Computed values

Ti<sub>2</sub>CN (R-3m, #166) was studied in PBEsol, where its density of states within about 0.2 eV of the Fermi energy equals 0.331 states/eV per atom.
BaSrRu2O6 (P4/mmm) (-1.5% biaxial strain in the (001) plane) was studied in WC, where its density of states within about 0.2 eV of the Fermi energy equals 0.532 states/eV per atom.
Within optB86b-vdW, Fe2P-type Pt2Ge (P-62m) (+2.25% uniaxial strain along [1-100], other dimensions held) is found to have a density of states within about 0.2 eV of the Fermi energy of 0.226 states/eV per atom.
Within r2SCAN, ZrVN2 (P-3m1) is found to have a density of states within about 0.2 eV of the Fermi energy of 0.397 states/eV per atom, a mean Fermi velocity ⟨v<sub>F</sub>⟩ of 3.474 10⁵ m/s, a degree of spin polarisation around E<sub>F</sub> of 52.61 % and a highest spin moment of any atom of 1.187 μ_B.
Ni<sub>3</sub>FeSi<sub>4</sub> (R3, #146) was studied in PBE, where its density of states within about 0.2 eV of the Fermi energy equals 0.403 states/eV per atom.
Within r2SCAN, a sheet of HfVSe2Te2 is found to have a density of states within about 0.2 eV of the Fermi energy of 0.345 states/eV per atom, a degree of spin polarisation around E<sub>F</sub> of 57.11 % and a highest spin moment of any atom of 1.710 μ_B.
InBAsSb (Pmm2) was studied in PBEsol, where its density of states within about 0.2 eV of the Fermi energy equals 0.486 states/eV per atom and its mean Fermi velocity ⟨v<sub>F</sub>⟩ equals 6.643 10⁵ m/s.
Within PW91, NbVSe<sub>2</sub>Te<sub>2</sub> (P-6m2, #187) (P = 3 GPa) is found to have a density of states within about 0.2 eV of the Fermi energy of 1.109 states/eV per atom, a degree of spin polarisation around E<sub>F</sub> of -16.12 % and a highest spin moment of any atom of 0.612 μ_B.
Within PBEsol, CuC<sub>6</sub> (P6/mmm, #191) (at the lattice parameters of AuC<sub>6</sub>) is found to have a density of states within about 0.2 eV of the Fermi energy of 0.182 states/eV per atom.
Within revPBE, NbW (P4/mmm, #123) (at the lattice parameters of NbRu) is found to have a density of states within about 0.2 eV of the Fermi energy of 0.560 states/eV per atom and a mean Fermi velocity ⟨v<sub>F</sub>⟩ of 8.704 10⁵ m/s.
Within PBE+D3(BJ), La3Pb (Pm-3m) is found to have a density of states within about 0.2 eV of the Fermi energy of 1.327 states/eV per atom, a Hill-averaged shear modulus G<sub>H</sub> of 24.58 GPa, a VRH-averaged elastic modulus E of 62.35 GPa, an elastic tensor component C<sub>11</sub> of 66.83 GPa, an elastic tensor component C<sub>12</sub> of 33.84 GPa and an elastic tensor component C<sub>44</sub> of 32.12 GPa.
TiH (P4<sub>2</sub>/mmc, #131) (P = 10 GPa) was studied in LDA, where its density of states within about 0.2 eV of the Fermi energy equals 0.560 states/eV per atom and its mean Fermi velocity ⟨v<sub>F</sub>⟩ equals 2.464 10⁵ m/s.
TiMoN<sub>2</sub> (R-3m, #166) was studied in PBE, where its density of states within about 0.2 eV of the Fermi energy equals 0.540 states/eV per atom and its mean Fermi velocity ⟨v<sub>F</sub>⟩ equals 5.381 10⁵ m/s.
Sc<sub>2</sub>AlRuO<sub>6</sub> (R3, #146) was studied in PBEsol, where its density of states within about 0.2 eV of the Fermi energy equals 0.519 states/eV per atom, its degree of spin polarisation around E<sub>F</sub> equals -94.35 % and its highest spin moment of any atom equals 0.699 μ_B.
Within PBE, NbTi3Si2Ge2 (Pmmm) (remark: doubtful: the k-mesh, or the interpolation on it, may be too coarse) is found to have a density of states within about 0.2 eV of the Fermi energy of 0.600 states/eV per atom.
Within PBEsol, YNi<sub>2</sub>B<sub>2</sub>C (I4/mmm, #139) (+2% biaxial (001) strain at constant perpendicular cell length) is found to have a density of states within about 0.2 eV of the Fermi energy of 0.495 states/eV per atom.
SrGeCO (R3m) was studied in PBE, where its density of states within about 0.2 eV of the Fermi energy equals 1.162 states/eV per atom and its mean Fermi velocity ⟨v<sub>F</sub>⟩ equals 1.725 10⁵ m/s.
CoPt<sub>2</sub>NiSi<sub>2</sub> (R3m, #160) (P = 6 GPa) was studied in SCAN, where its density of states within about 0.2 eV of the Fermi energy equals 0.573 states/eV per atom.
Within WC, NbBSi<sub>2</sub> (R3m, #160) (at the lattice parameters of NbBGe<sub>2</sub>) is found to have a density of states within about 0.2 eV of the Fermi energy of 0.375 states/eV per atom and a mean Fermi velocity ⟨v<sub>F</sub>⟩ of 5.641 10⁵ m/s.
CoAu<sub>3</sub>AgCd<sub>3</sub> (P4mm, #99) was studied in PBEsol, where its density of states within about 0.2 eV of the Fermi energy equals 0.567 states/eV per atom, its degree of spin polarisation around E<sub>F</sub> equals -47.41 % and its highest spin moment of any atom equals 1.497 μ_B.
Within r2SCAN+rVV10, CdCuO<sub>2</sub> (P4/nmm, #129) is found to have a density of states within about 0.2 eV of the Fermi energy of 0.261 states/eV per atom.
AgInAu2Sn (P3m1) (at 6 GPa) was studied in revPBE+SOC, where its density of states within about 0.2 eV of the Fermi energy equals 0.307 states/eV per atom.
Within PBEsol, FeCoB<sub>2</sub> (P2<sub>1</sub>/m, #11) is found to have a density of states within about 0.2 eV of the Fermi energy of 0.666 states/eV per atom, a degree of spin polarisation around E<sub>F</sub> of -66.43 % and a highest spin moment of any atom of 1.051 μ_B.
Within PBE, TiGe (I-4m2) is found to have a density of states within about 0.2 eV of the Fermi energy of 0.371 states/eV per atom.